{"compound": "third transition state in the aqueous cleavage of the Hf-O bond of Hf(OH)3-OHf(OH)3 (a cluster model of HfO2) by HO2⁻ (keeping its O-O bond)", "system": "3 further explicit waters, etchant at 1 mol/L, a path on which the metal first binds the new group; at this point: Hf-O breaks", "method": "ωB97M-V/SMD//B3LYP-D4", "Hf-O Wiberg bond order (bond to the leaving group)": 0.06, "intrinsic atomic orbital charge on the central Hf [e]": 1.74, "intrinsic atomic orbital charge on the leaving O [e]": -0.90}
{"compound": "the aqueous half-reaction [Ti(OH)4(H2O)2] + e⁻ ⇌ [Ti(OH)4(H2O)]⁻ + H2O", "method": "PBE0-D3(BJ)/SMD//B3LYP-D4 with no outer waters and a literature proton hydration energy", "remark": "the same calculation in ωB97M-V/SMD missed its lab check; the method's mean absolute error on like measurements is 0.38 V", "standard reduction potential vs SHE [V]": -1.14}
{"compound": "a 4-atom Mo cluster on α-cristobalite SiO2(101) with 4.9 Cl per nm²", "method": "r2SCAN+rVV10", "remark": "this method missed its lab check; reactions weren't searched for, so a lower one may exist", "energy of a form that breaks surface bonds, relative to the lowest intact form [eV]": -2.25}
{"compound": "beta-Sn twin boundary with twin plane (311)", "method": "DFT-r2SCAN", "remark": "not checked against measurements; r2SCAN puts another bulk phase lower; may depend on the cell's size; the boundary is a wide layer", "work of separation to the crystal's plain, relaxed faces [J/m²]": 0.65}